Relaxed structures from a DFT study of Se on As's site at the Ga core of the 30° Shockley partial in GaAs (F-43m)

They can include metastable forms and reference structures, such as a clean host or a free molecule. Learned potentials proposed many of the starting structures, and made any amorphous part.

The defect in the dipole's cell (As287Ga288Se, net moment 1 μB), relaxed in r2SCAN:
576
Lattice="21.4436 -19.6645 0.9696 20.3312 19.6645 -0.8532 0 0 16.0337" pbc="T T T"
As 12.493 9.403 -0.363
Ga 28.722 10.229 -0.284
As 17.195 6.131 -0.187
As 24.149 6.124 -0.153
Ga 19.513 6.941 -0.153
Ga 26.449 6.945 -0.209
As 19.488 9.394 -0.164
As 26.426 9.392 -0.207
Ga 14.827 10.211 -0.235
Ga 21.804 10.209 -0.157
As 14.854 12.674 -0.206
Ga 24.215 3.674 -0.101
As 21.806 12.663 -0.119
Ga 17.186 13.483 -0.131
Ga 24.117 13.48 -0.146
As 24.139 15.933 -0.069
Ga 15.213 0.408 0.04
As 17.248 15.94 -0.044
Ga 19.578 16.775 -0.015
As 12.967 -0.461 0.11
Ga 26.861 -2.861 0.235
Ga 12.99 -2.921 0.277
As 31.639 -3.589 0.392
Ga 10.735 -6.305 0.469
Ga 31.623 -6.075 0.494
As 10.759 -3.898 0.473
As 8.396 -7.006 0.601
Ga 6.105 -2.901 0.731
Ga 33.989 -2.813 0.861
As 6.14 -0.43 0.891
Ga 3.901 0.439 0.98
As 41.204 -0.425 1.108
Ga 38.923 0.411 1.166
As 4.22 2.883 1.211
As 34.161 -0.354 1.279
Ga 6.588 3.679 1.281
As 6.638 6.14 1.374
Ga 34.584 3.779 1.495
As 34.521 6.205 1.536
Ga 8.984 6.927 1.554
Ga 11.329 10.249 1.615
As 11.428 2.806 1.675
Se 32.186 3.024 1.684
As 13.69 6.127 1.717
Ga 29.891 7.007 1.674
As 29.893 9.44 1.698
As 9.584 -0.626 1.772
Ga 13.744 3.669 1.791
Ga 27.665 3.694 1.848
As 27.613 6.143 1.792
Ga 16.016 6.943 1.802
As 16 9.401 1.783
As 22.961 9.392 1.844
Ga 18.325 10.212 1.838
Ga 25.269 10.208 1.807
As 25.266 12.656 1.84
As 30.034 -0.408 1.947
As 18.436 2.856 1.904
As 25.379 2.855 1.909
Ga 20.745 3.672 1.916
As 20.68 6.124 1.86
Ga 22.989 6.941 1.852
As 18.34 12.668 1.876
Ga 20.66 13.487 1.896
As 23.22 -0.421 2.046
Ga 11.775 0.388 2.046
Ga 25.517 0.402 2.007
As 20.707 15.942 1.98
Ga 23.024 16.775 1.963
As 16.299 -0.419 2.09
Ga 18.588 0.407 2.056
As 18.727 -16.789 2.212
Ga 21.044 -15.955 2.181
As 21.045 -3.686 2.189
Ga 16.416 -2.871 2.207
Ga 23.356 -2.872 2.19
As 21.108 -13.5 2.254
Ga 16.511 -12.666 2.312
Ga 23.431 -12.683 2.265
As 16.504 -10.219 2.335
As 23.452 -10.226 2.291
Ga 18.816 -9.405 2.291
Ga 25.778 -9.414 2.336
As 18.792 -6.954 2.273
As 25.769 -6.956 2.307
Ga 14.164 -6.161 2.343
Ga 21.104 -6.139 2.256
As 14.127 -3.711 2.292
As 28.052 -3.678 2.285
Ga 30.374 -2.832 2.322
Ga 28.095 -6.138 2.378
Ga 9.566 -3.014 2.409
Ga 32.175 0.587 2.438
As 30.449 -10.259 2.482
Ga 11.883 -9.445 2.462
As 11.873 -7.012 2.486
As 32.793 -6.936 2.534
Ga 7.239 -6.195 2.622
As 7.255 -3.754 2.681
Ga 35.134 -6.152 2.755
As 35.188 -3.689 2.842
Ga 7.498 0.401 2.781
Ga 37.547 -2.895 2.939
As 2.813 -0.425 2.979
Ga 0.537 0.42 3.039
As 37.787 -0.439 3.155
Ga 35.508 0.351 3.25
As 7.803 2.822 3.272
As 35.605 2.845 3.471
Ga 10.18 3.588 3.608
As 10.165 6.074 3.587
Ga 33.388 7.001 3.575
As 12.495 9.405 3.647
As 31.054 6.271 3.674
Ga 12.494 6.929 3.696
Ga 28.734 10.233 3.724
As 28.816 2.846 3.837
As 14.934 2.853 3.838
Ga 31.018 3.873 3.799
As 17.192 6.127 3.822
Ga 26.455 6.957 3.805
As 19.491 9.395 3.844
As 26.431 9.404 3.801
Ga 14.827 10.22 3.774
As 14.847 12.684 3.804
As 21.916 2.853 3.931
Ga 17.254 3.672 3.888
Ga 24.214 3.674 3.908
As 24.155 6.127 3.855
Ga 19.511 6.94 3.856
Ga 21.807 10.213 3.853
As 21.818 12.668 3.887
Ga 17.18 13.487 3.883
Ga 24.132 13.491 3.862
As 24.181 15.947 3.933
Ga 22.057 0.402 4.041
Ga 28.905 0.362 3.98
As 17.235 15.943 3.977
Ga 19.565 16.775 4
As 12.79 -0.44 4.132
As 19.764 -0.417 4.061
As 26.621 -0.426 4.057
Ga 15.089 0.406 4.06
As 22.182 -16.783 4.177
Ga 17.58 -15.96 4.231
Ga 24.517 -15.955 4.192
As 17.577 -3.689 4.214
As 24.53 -3.694 4.22
Ga 19.877 -2.868 4.182
As 17.641 -13.503 4.301
As 24.586 -13.499 4.271
Ga 19.956 -12.682 4.266
Ga 26.922 -12.691 4.338
As 19.968 -10.226 4.293
Ga 22.286 -9.411 4.291
As 15.329 -6.961 4.339
As 22.268 -6.957 4.271
Ga 17.632 -6.139 4.277
Ga 24.588 -6.147 4.296
Ga 12.947 -2.89 4.281
Ga 26.846 -2.872 4.255
As 13.05 -10.234 4.442
As 26.952 -10.227 4.353
Ga 15.353 -9.406 4.352
As 29.298 -6.937 4.409
As 31.658 -3.589 4.401
Ga 29.287 -9.413 4.46
Ga 10.688 -6.155 4.475
Ga 31.629 -6.076 4.501
As 10.655 -3.695 4.478
As 8.391 -6.989 4.61
Ga 6.169 -2.895 4.734
As 6.38 -0.433 4.832
Ga 34.037 -2.856 4.857
Ga 4.072 0.412 4.939
Ga 32.256 0.655 4.918
As 41.152 -0.425 5.139
Ga 38.867 0.413 5.211
As 4.248 2.87 5.208
As 34.377 -0.436 5.282
Ga 6.606 3.663 5.277
As 6.65 6.13 5.37
Ga 34.523 3.772 5.496
As 34.541 6.204 5.553
Ga 8.991 6.922 5.558
Ga 11.328 10.25 5.624
As 11.401 2.799 5.692
As 32.243 2.978 5.666
As 13.683 6.119 5.729
Ga 29.897 7.013 5.718
As 29.892 9.446 5.716
Ga 13.727 3.655 5.807
Ga 27.66 3.691 5.839
As 27.614 6.143 5.8
Ga 16.011 6.939 5.81
As 16 9.398 5.788
Ga 18.326 10.21 5.845
Ga 25.268 10.207 5.818
As 30.234 -0.358 5.948
As 18.436 2.857 5.913
As 25.371 2.855 5.918
Ga 20.745 3.671 5.925
As 20.68 6.124 5.867
Ga 22.989 6.939 5.859
As 22.961 9.39 5.852
As 18.345 12.666 5.88
As 25.263 12.654 5.853
Ga 20.666 13.489 5.9
Ga 18.584 0.406 6.041
Ga 25.478 0.401 6.048
As 20.722 15.944 5.979
Ga 23.042 16.782 5.96
As 16.295 -0.418 6.061
As 23.191 -0.423 6.073
Ga 11.599 0.374 6.127
As 18.71 -16.787 6.222
Ga 21.033 -15.956 6.19
As 21.039 -3.686 6.202
Ga 16.402 -2.869 6.204
Ga 23.349 -2.874 6.203
As 21.104 -13.501 6.263
Ga 16.514 -12.657 6.322
Ga 23.428 -12.679 6.275
As 16.507 -10.211 6.348
As 23.453 -10.223 6.299
Ga 18.817 -9.4 6.302
Ga 25.781 -9.41 6.345
As 18.789 -6.95 6.286
As 25.777 -6.95 6.315
Ga 14.158 -6.15 6.343
Ga 21.101 -6.138 6.268
As 14.111 -3.701 6.283
As 28.075 -3.661 6.29
Ga 30.402 -2.797 6.323
Ga 11.877 -9.429 6.449
As 11.863 -6.993 6.446
Ga 28.106 -6.126 6.385
As 30.452 -10.264 6.489
As 32.79 -6.936 6.546
Ga 7.234 -6.193 6.641
Ga 9.534 -2.965 6.567
As 7.24 -3.759 6.72
Ga 35.13 -6.153 6.776
As 35.175 -3.692 6.881
As 2.875 -0.417 6.929
Ga 7.408 0.406 6.937
Ga 37.527 -2.882 6.96
As 9.577 -0.601 7.036
Ga 0.589 0.418 7.003
As 37.704 -0.421 7.207
Ga 35.415 0.443 7.342
As 7.767 2.838 7.299
As 35.603 2.901 7.485
Ga 10.155 3.584 7.624
As 10.159 6.071 7.601
Ga 33.373 7.005 7.575
Ga 31.072 3.743 7.701
As 31.071 6.189 7.682
Ga 12.488 6.928 7.704
As 12.495 9.404 7.655
Ga 28.724 10.237 7.734
As 14.941 2.846 7.846
As 28.809 2.885 7.843
As 17.193 6.131 7.83
Ga 26.453 6.945 7.815
As 26.428 9.394 7.81
Ga 14.829 10.212 7.782
As 14.856 12.674 7.811
Ga 28.993 0.44 7.917
As 21.912 2.851 7.943
Ga 17.251 3.677 7.895
Ga 24.213 3.674 7.92
As 24.15 6.125 7.865
Ga 19.512 6.941 7.865
As 19.489 9.395 7.853
Ga 21.805 10.212 7.861
As 21.811 12.666 7.898
Ga 17.188 13.485 7.886
Ga 24.123 13.489 7.872
As 24.157 15.942 7.948
As 26.698 -0.412 8.032
As 17.253 15.942 7.973
Ga 19.585 16.776 8.001
As 12.899 -0.435 8.113
As 19.724 -0.416 8.077
Ga 15.159 0.397 8.064
Ga 22.022 0.399 8.059
As 22.192 -16.785 8.175
Ga 24.528 -15.961 8.189
As 17.558 -3.683 8.223
As 24.541 -3.686 8.224
Ga 19.861 -2.867 8.191
Ga 17.584 -15.955 8.25
As 17.643 -13.499 8.312
As 24.591 -13.503 8.272
Ga 19.956 -12.679 8.277
Ga 26.929 -12.702 8.338
As 19.972 -10.224 8.301
Ga 22.289 -9.409 8.3
As 15.312 -6.953 8.348
As 22.274 -6.954 8.277
Ga 17.619 -6.134 8.287
Ga 24.594 -6.141 8.302
Ga 12.952 -2.889 8.291
Ga 26.859 -2.862 8.254
As 13.032 -10.215 8.448
As 26.954 -10.235 8.358
Ga 15.341 -9.401 8.36
As 29.295 -6.94 8.418
As 31.644 -3.589 8.413
Ga 29.286 -9.416 8.466
Ga 10.727 -6.251 8.491
Ga 31.623 -6.074 8.511
As 10.718 -3.846 8.495
As 8.397 -6.997 8.618
Ga 6.127 -2.872 8.751
Ga 33.999 -2.813 8.879
As 6.212 -0.408 8.919
Ga 3.957 0.423 8.986
As 41.219 -0.425 9.121
Ga 38.935 0.411 9.181
As 4.225 2.877 9.225
As 34.161 -0.368 9.299
Ga 6.589 3.673 9.293
As 6.641 6.136 9.389
Ga 34.491 3.754 9.524
As 34.531 6.193 9.553
Ga 8.986 6.922 9.568
Ga 11.328 10.249 9.632
As 11.415 2.795 9.698
As 32.194 2.996 9.701
As 13.686 6.123 9.735
Ga 29.903 7.006 9.693
As 29.893 9.441 9.713
Ga 13.728 3.662 9.808
As 27.62 6.138 9.809
Ga 16.011 6.941 9.819
As 16 9.4 9.8
Ga 25.269 10.207 9.824
As 18.431 2.856 9.922
As 25.38 2.855 9.926
Ga 20.741 3.67 9.935
Ga 27.672 3.684 9.869
As 20.678 6.122 9.877
Ga 22.988 6.938 9.87
As 22.961 9.39 9.861
Ga 18.324 10.212 9.855
As 18.341 12.669 9.892
As 25.265 12.655 9.858
Ga 20.661 13.489 9.912
As 9.512 -0.609 9.95
As 30.043 -0.411 9.968
Ga 25.515 0.402 10.023
As 20.713 15.944 9.997
Ga 23.033 16.779 9.978
As 16.268 -0.415 10.114
As 23.218 -0.421 10.06
Ga 11.695 0.366 10.092
Ga 18.564 0.406 10.076
As 18.732 -16.789 10.227
Ga 21.047 -15.958 10.195
As 21.043 -3.686 10.203
Ga 16.397 -2.866 10.226
Ga 23.354 -2.872 10.206
As 21.111 -13.503 10.269
Ga 16.504 -12.662 10.328
Ga 23.433 -12.686 10.28
As 16.506 -10.215 10.349
As 23.453 -10.229 10.306
Ga 18.816 -9.402 10.306
Ga 25.779 -9.418 10.35
As 18.791 -6.951 10.287
As 25.769 -6.96 10.322
Ga 21.103 -6.138 10.272
As 14.103 -3.694 10.306
As 28.051 -3.682 10.3
Ga 30.37 -2.827 10.337
Ga 14.152 -6.144 10.362
Ga 28.094 -6.14 10.394
Ga 32.168 0.652 10.388
As 30.45 -10.263 10.498
Ga 11.876 -9.426 10.48
As 11.86 -6.989 10.506
Ga 9.547 -2.959 10.476
As 32.793 -6.937 10.551
Ga 7.236 -6.192 10.64
As 7.252 -3.756 10.706
Ga 35.135 -6.155 10.773
As 35.191 -3.695 10.859
Ga 7.527 0.396 10.909
Ga 37.548 -2.893 10.955
As 2.839 -0.421 10.991
Ga 0.556 0.418 11.051
As 37.788 -0.438 11.166
Ga 35.509 0.363 11.261
As 7.781 2.835 11.304
As 35.62 2.854 11.473
Ga 10.157 3.582 11.619
As 10.162 6.07 11.609
Ga 33.38 7.001 11.571
Ga 31.076 3.85 11.71
As 31.053 6.263 11.697
Ga 12.49 6.926 11.712
As 12.494 9.403 11.664
Ga 28.735 10.229 11.739
As 17.188 6.123 11.839
Ga 26.459 6.953 11.817
As 26.432 9.401 11.817
Ga 14.825 10.218 11.792
As 14.846 12.683 11.823
As 14.925 2.846 11.854
As 21.919 2.853 11.949
As 28.84 2.859 11.858
Ga 17.246 3.668 11.906
Ga 24.219 3.673 11.926
As 24.158 6.125 11.871
Ga 19.508 6.937 11.873
As 19.488 9.392 11.861
Ga 21.805 10.211 11.869
As 21.815 12.666 11.905
Ga 17.179 13.486 11.899
Ga 24.129 13.489 11.878
Ga 28.907 0.377 11.989
As 17.234 15.943 11.993
As 24.174 15.945 11.956
Ga 19.565 16.775 12.014
As 19.765 -0.418 12.071
As 26.625 -0.425 12.069
Ga 15.062 0.398 12.1
Ga 22.058 0.402 12.054
As 22.185 -16.784 12.193
Ga 17.583 -15.96 12.247
Ga 24.519 -15.957 12.204
As 17.576 -3.689 12.225
As 24.531 -3.694 12.234
Ga 19.876 -2.869 12.196
As 12.75 -0.438 12.194
As 17.645 -13.503 12.313
As 24.587 -13.5 12.287
Ga 19.957 -12.682 12.28
As 19.97 -10.226 12.306
Ga 22.287 -9.411 12.306
As 15.329 -6.959 12.349
As 22.268 -6.957 12.285
Ga 17.632 -6.139 12.291
Ga 24.588 -6.148 12.31
Ga 12.938 -2.884 12.312
Ga 26.846 -2.87 12.267
Ga 26.922 -12.691 12.35
As 13.051 -10.233 12.45
As 26.952 -10.227 12.369
Ga 15.352 -9.404 12.363
As 29.298 -6.937 12.424
As 31.658 -3.588 12.414
Ga 29.287 -9.413 12.475
Ga 10.683 -6.151 12.513
Ga 31.628 -6.073 12.516
As 10.646 -3.691 12.529
As 8.389 -6.994 12.627
Ga 6.162 -2.903 12.752
Ga 34.039 -2.855 12.869
As 6.345 -0.438 12.9
Ga 32.249 0.634 12.872
Ga 4.049 0.416 12.985
As 41.154 -0.424 13.148
Ga 38.868 0.412 13.219
As 4.241 2.875 13.229
As 34.374 -0.438 13.288
Ga 6.594 3.682 13.292
As 6.644 6.142 13.392
Ga 34.518 3.768 13.486
As 34.542 6.2 13.551
Ga 8.987 6.926 13.573
Ga 11.328 10.251 13.64
As 11.38 2.78 13.72
As 32.243 2.963 13.653
As 13.675 6.108 13.746
Ga 29.897 7.012 13.719
As 29.893 9.443 13.735
Ga 13.718 3.641 13.823
Ga 27.67 3.689 13.841
As 27.616 6.141 13.817
Ga 16.005 6.931 13.827
As 15.996 9.392 13.806
Ga 25.267 10.202 13.832
As 18.439 2.855 13.927
As 25.38 2.855 13.938
Ga 20.747 3.671 13.94
As 20.68 6.123 13.883
Ga 22.989 6.938 13.873
As 22.959 9.388 13.868
Ga 18.322 10.205 13.862
As 25.259 12.649 13.87
As 18.341 12.662 13.897
Ga 20.661 13.485 13.917
As 30.238 -0.359 13.955
As 20.713 15.941 13.997
Ga 23.029 16.779 13.977
As 16.315 -0.424 14.071
As 23.196 -0.423 14.086
Ga 18.6 0.406 14.054
Ga 25.483 0.401 14.059
As 18.715 -16.788 14.239
Ga 21.036 -15.956 14.208
As 21.042 -3.687 14.215
Ga 16.415 -2.875 14.222
Ga 23.352 -2.874 14.217
As 21.105 -13.5 14.278
Ga 16.515 -12.659 14.329
Ga 23.428 -12.679 14.29
As 23.453 -10.222 14.315
Ga 18.819 -9.402 14.315
As 18.792 -6.952 14.299
As 25.776 -6.95 14.33
Ga 21.103 -6.139 14.283
As 14.125 -3.713 14.293
As 28.073 -3.663 14.303
Ga 30.397 -2.794 14.332
Ga 11.619 0.37 14.253
As 16.509 -10.213 14.358
Ga 25.78 -9.41 14.361
Ga 14.167 -6.161 14.358
Ga 28.104 -6.126 14.399
As 30.451 -10.26 14.506
Ga 11.882 -9.446 14.459
As 11.875 -7.014 14.459
As 32.789 -6.935 14.562
Ga 9.529 -3.013 14.636
Ga 7.231 -6.211 14.655
As 7.227 -3.774 14.741
Ga 35.128 -6.151 14.794
As 35.172 -3.688 14.897
Ga 37.525 -2.884 14.976
As 2.843 -0.418 14.957
Ga 0.564 0.42 15.025
Ga 7.338 0.425 14.991
As 37.704 -0.421 15.221
As 9.513 -0.619 15.262
Ga 35.413 0.434 15.338
As 7.755 2.848 15.316
As 35.601 2.894 15.478
Ga 10.149 3.594 15.643
Ga 31.045 3.775 15.615
As 10.154 6.077 15.619
Ga 33.386 7.002 15.568
As 31.076 6.205 15.701
Ga 12.487 6.927 15.721
Ga 28.997 0.432 15.914
As 14.948 2.848 15.86
As 28.813 2.88 15.866
Ga 17.259 3.678 15.91
As 26.7 -0.41 16.048
As 21.915 2.851 15.958
As 19.738 -0.418 16.09
Ga 22.033 0.399 16.073
As 22.188 -16.783 16.196
Ga 24.521 -15.955 16.207
As 17.57 -3.689 16.238
As 24.542 -3.684 16.241
Ga 19.871 -2.869 16.207
Ga 17.591 -15.952 16.265
As 17.642 -13.497 16.324
As 24.588 -13.499 16.291
Ga 19.958 -12.679 16.292
As 19.972 -10.224 16.317
Ga 22.29 -9.408 16.316
As 22.274 -6.953 16.294
Ga 17.627 -6.14 16.302
Ga 24.595 -6.14 16.318
Ga 26.924 -12.694 16.359
As 26.952 -10.23 16.378
Ga 15.347 -9.409 16.372
As 15.322 -6.962 16.362
As 29.294 -6.937 16.434
As 13.038 -10.224 16.461
Ga 29.285 -9.413 16.483
